Calculated properties

Compound	Symmetry	Functional	Maximum absolute site-projected moment within F spheres [μB]	Maximum absolute site-projected moment within Hg spheres [μB]
KHg2F7	Cmmm	HSE06	0.33	0.31